Task: estimate the r²SCAN result for Ta4VFe (space group C2/m) (remark: doubtful).
Answer: ⟨dNN⟩ (V site, 8-fold coordination) 2.711 angstrom